Calculated properties

Within DFT (r2SCAN), cristobalite-type BPO4 is found to have a highest polar longitudinal frequency of 1273 cm-1.

A-site-ordered perovskite GdCu3Fe4O12 was studied in r2SCAN+U and HSE06, where its highest polar longitudinal frequency equals 653 cm-1.